Simulation summary

compound  symmetry  method  volume [Å³/atom]
MgZr2Ga2  P4/mbm, #127  r2SCAN  19